## the gas-phase reaction Zr(NEtMe)4 → Zr(NHMe)(NEtMe)3 + C2H4
PBE0-D3(BJ) results
remark: not checked against measurements
enthalpy of activation at 298 K (one step): 259.2 kJ mol⁻¹
activation entropy ΔS‡ at T = 298 K and p = 1 bar for a single step: -5 J/(mol K)